{"formula": "the reaction RuH2* + H* → RuH* + H2* on Ru(0001)", "xc": "harmonic transition-state theory on rev-vdW-DF2", "remark": "this method missed its lab check on barriers", "log₁₀(k1/s⁻¹), forward step, per site with θ = 1 for each adsorbed reactant, T = 200 °C": 3.7, "log₁₀(k1/s⁻¹), forward step, per site with θ = 1 for each adsorbed reactant, T = 300 °C": 5.6, "log₁₀(k1/s⁻¹), forward step, per site with θ = 1 for each adsorbed reactant, T = 400 °C": 7.0, "log₁₀(k_−1/s⁻¹), reverse step, per site with θ = 1 for each reacting adsorbate, T = 300 °C": 10.2}